r2SCAN run on Sr2Au5Ga4 in Fmmm finished: volume = 22 Å³/atom
r2SCAN run on RuAgZn in P4/nmm finished: volume = 15 Å³/atom